DFT results

## MgCd4S3Se2 (space group R3m), (11-20) surface, 4.2 Å film
r2SCAN results
E$_{vac}$ − E$_{CBM}$: 3.58 eV

## orthorhombic Al3 Hf1 Ti2 Zr1 (space group Amm2)
HSE06 results
calculated band-gap energy: 0.00 eV